Simulation summary

When the band of the wag of NH2 bonded to Al (mixed with the torsion of NH2 bonded to Al; 5 modes per cell) at the reacting site before the step N-H* + HfCl4 → N-HfCl3* + HCl on AlN(10-10) slab with a single H adsorbed on every top-layer N and a single NH2 on every top-layer Al (in-plane cell area of 0.9 nm²) is calculated with HSE06-D3(BJ) (remark: not checked against measurements; this method's intensities are noisy here, and weak ones by twofold or more), the integrated IR absorption intensity per cell, polarised along the surface normal is 0.2 km/mol.
When the band of the Si-Cl stretch of Cl bonded to Si (one mode per cell) at the reacting site before the step Cl* + H* → HCl(g) (at neighbouring atoms of two dimers in one row (Si-Cl and Sn-H)) on otherwise clean Si(001)-(2×1) surface (in-plane cell area of 2.4 nm²) is calculated with r2SCAN+rVV10 (remark: not checked against measurements), the integrated IR absorption intensity per cell, polarised along the surface normal is 29 km/mol.
When the band of the umbrella of CH3 bonded to C (mixed with the wag of CH2 bonded to C and N; 2 modes per cell) at the reacting site after the step O-H* + SiMe3(NEt2) → O-SiMe2(NEt2)* + CH4 on amorphous SiO2 slab bearing 4.1 OH per square nanometer of surface (in-plane cell area of 1.5 nm²) is calculated with rev-vdW-DF2 (remark: not checked against measurements; one small patch, and a learned potential made the glass; the product may have lower forms), the integrated IR absorption intensity per cell, polarised along the surface normal is 4.8 km/mol.
When the band of the bend of NH bonded to three Ga (the higher in wavenumber of 2 such; one mode per cell) at the reacting site before the step N-H* + SiMe3(NMe2) → N-SiMe3* + HNMe2 on GaN(10-10) slab with a single H adsorbed on every top-layer N and a single NH2 on every top-layer Ga (in-plane cell area of 1.0 nm²) is calculated with PBEsol (remark: not checked against measurements; rough, from few k-points), the in-plane IR intensity per cell (x + y) is 70 km/mol.
When the band of the Ga-O stretch of O bonded to Ga and Si (mixed with the Si-O stretch of O bonded to Ga and Si; 2 modes per cell) at the reacting site after the step O-H* + O-SiH2(NHtBu)* → (O)2SiH2* + tBuNH2 (earlier: SiH2(NHtBu)2 binds at O-H and loses NHtBu as tBuNH2) on amorphous InGaZnO4 slab bearing 6.9 OH per square nanometer of surface (in-plane cell area of 1.2 nm²) is calculated with r2SCAN+rVV10 (remark: not checked against measurements; one small patch, and a learned potential made the glass; the product may have lower forms), the integrated IR absorption intensity per cell, polarised along the surface normal is 11 km/mol.
We ran PBEsol on the band of the symmetric N-H stretch of weakly hydrogen-bonded NH2 bonded to Si (one mode per cell) at the reacting site before the step N-H* + SiMe3(NMe2) → N-SiMe3* + HNMe2 on a-Si3N4 surface model with NH2 and NH terminations (areal densities of 4.3 and 4.3 nm⁻², respectively) (in-plane cell area of 1.2 nm²) (remark: not checked against measurements; one small patch, and a learned potential made the glass) and found that its integrated IR absorption intensity per cell, polarised along the surface normal is 5.1 km/mol.
When the band of the skeletal bend at CH bonded to two C, Pt and Ru (mixed with the bend of CH bonded to two C, Pt and Ru; the higher in wavenumber of 2 such; one mode per cell) at the reacting site after the step Pt(MeCp)Me3 → C9H15Pt* + H* (Pt(MeCp)Me3 dissociates at a C-H bond of the ring's methyl) on adsorbate-free Ru(0001) (in-plane cell area of 1.0 nm²) is calculated with PBEsol (remark: not checked against measurements; the product may have lower forms), the integrated IR absorption intensity per cell, polarised along the surface normal is 0.3 km/mol.
When the band of the bend of OH bonded to two Al (the highest in wavenumber of 3 such; 5 modes per cell) at the reacting site before the step Ru(dmbd)(CO)3 → Ru(dmbd)(CO)2* + CO (dmbd = 2,3-dimethylbutadiene) on hydroxylated α-Al2O3(0001) surface with 15.3 bridging OH groups per nm² (in-plane cell area of 1.4 nm²) is calculated with rev-vdW-DF2 (remark: not checked against measurements), the integrated IR absorption intensity per cell, polarised along the surface normal is 31 km/mol.
We ran PBEsol on the band of the rock of CH3 bonded to Pt (the higher in wavenumber of 2 such; one mode per cell) at the reacting site after the step Pt(MeCp)Me3 → Pt(MeCp)Me2* + Me* on adsorbate-free Mo(110) (in-plane cell area of 1.1 nm²) (remark: not checked against measurements; other bonds also changed, which the equation doesn't show; the product may have lower forms) and found that its integrated IR absorption intensity per cell, polarised along the surface normal is 0.1 km/mol.